| formula | system | theory | remark | orders of magnitude in uptake-rate ratio, TiN(100) over SiO2, at 250 °C |
|---|---|---|---|---|
| adsorbate-free TiN(100) paired with non-crystalline SiO2 bearing 4.1 OH per square nanometre | initial uptake of bis(ethylbenzene)molybdenum after the inhibitor (dimethylamino)trimethylsilane (100 Pa; a layer with a one-molecule gap in each cell wherever it stays), at 10 Pa precursor | transition-state theory on optB88-vdW//r2SCAN+rVV10 (no better than guessing on published processes) | r2SCAN+rVV10 missed its lab check on sticking probabilities; first steps on ideal surfaces, not a film's selectivity; one patch of a glass that a learned potential made; the slab has a lower form; this approach missed its lab check on selectivity; uptake on SiO2 is rough; uptake on TiN(100) may be too high | 15.1 |